* wurtzite gallium(III) nitride (#186), K dopant on a Ga site, charge -1, spin 1/2, about Cs symmetry, nucleus: N with 3 Ga at 1.94 to 1.96 Å and 1 K at 2.33 Å, with the most spin: hybrid DFT (HSE06) isotropic ¹⁴N hyperfine coupling a 31.9 MHz, axial ¹⁴N hyperfine coupling b (A∥ = a + 2b) 39.4 MHz, quadrupole coupling eQVzz/h of ¹⁴N 3.95 MHz, field-gradient asymmetry η 0.04, net spin on the atom (in its Voronoi cell) 0.831 electrons, net s spin on the atom (in its PAW sphere) 0.022 electrons